[DFT-PBEsol] CdZnS₂ (P4̄m2, no. 115), at 4.5 GPa: lattice constant a = 3.850 Å, lattice constant c = 5.575 Å, density = 4.862 g/cm³, mean distance to the nearest neighbour = 2.336 Å, shortest distance from Zn to its first shell of neighbours = 2.293 Å, longest distance from Zn to its first shell of neighbours = 2.293 Å
[DFT-r2SCAN] Pt₄S₃Se₅ (P3m1, no. 156) (remark: doubtful: it includes the strain energy of another functional's geometry): formation energy = -0.4 eV per atom